Compound, Space group, Functional, ΔH_f [eV atom⁻¹]
ReWTe4, No. 2, rev-vdW-DF2, -0.04
ZnPtHf, No. 63, GGA-PBEsol, -0.85
Pt4V3Ta, No. 42, r2SCAN+D3(BJ), -0.62
Al5Ni3PtIr, No. 99, r²SCAN, -0.81